C interstitial near the SiO2/4H-SiC(1-100) interface, 1.0 Å into the amorphous SiO2 from interface 2, bonded to 1 C + 3 Si at charge +2, bonded to 1 C + 2 Si at charge -2 | TASK (remark: one site in one model; includes a wider rearrangement of the stack; the defect moves or rebonds away from this site; not converged with the cell's size; the same calculation in HSE06 missed its lab check) | defect effective U parameter centered on charge state 0 3.95 eV